Within rev-vdW-DF2, the (010) surface of HfPdSi in P21/m (3.9 Å film) is found to have an ionization potential of 4.71 eV.